Computed values

* ordered InAs0.25Sb0.75 (P3m1): HSE06 hybrid DFT (remark: doubtful: it includes the strain energy of another functional's geometry) heat of formation -0.2 eV/atom
* VMo3N4 (P-3m1): DFT-LDA heat of formation -1.0 eV/atom
* BaPdS2O6 (C2/c): MACE-MPA-0 (machine-learned potential) heat of formation -1.7 eV/atom
* Zr2CSb (R-3m): DFT (PBEsol) heat of formation -0.8 eV/atom
* B4SbAs3 (P-43m): RPA@r2SCAN heat of formation 0.0 eV/atom
* TiSiO4 (I41md): HSE06 hybrid DFT heat of formation -2.9 eV/atom
* Be2Cd3SeS4 (Cm): DFT (PBEsol) heat of formation -0.7 eV/atom
* ordered MgLaAgSi0.5Ge1.5 (C2): DFT (PBEsol) heat of formation -0.6 eV/atom
* WZn2Ga (P4/mmm): vdW-DF2 heat of formation 0.3 eV/atom
* Ni2Cl5F3 (Cm): r2SCAN meta-GGA (remark: not the ground state; doubtful) heat of formation -0.9 eV/atom
* Mo2Ru2CN (Imm2): DFT (PBEsol) heat of formation 0.1 eV/atom
* La6Sn3O2 (I4/mmm): r2SCAN+rVV10 heat of formation -1.7 eV/atom